First-principles data

crystal; space group; functional; result
Cu₂ReCl₆; Pnn2; r²SCAN+rVV10; calculated smallest direct gap 1.21 eV
cubic perovskite TlMgF₃; -; hybrid DFT (HSE06); calculated smallest direct gap 5.37 eV
K₂TlIn₃O₆; C2/m; hybrid DFT (HSE06); "calculated smallest direct gap 2.90 eV; calculated band gap with SOC 2.82 eV"
LiZr6BCl12; R-3; hybrid DFT (HSE06); calculated smallest direct gap 1.12 eV